Computed values

Pnnm CrB₄(101) on a P4̄m2 AlGaAs₂(001) [zincblende (100)] substrate
functional: r2SCAN+rVV10 with HSE06 band edges
remark: this method failed a lab check: a barrier's change between two metals on one substrate
n-SBH: 0.76 eV
p-SBH: 0.99 eV

Fm-3m SrF2(110) on Fm-3m Pd(110)
functional: r2SCAN+rVV10
remark: an idealized interface; this method failed its lab check
frozen-ion inverse interfacial capacitance: 1.2 m²/F
EOT adder in the frozen-ion approximation: 0.4 Å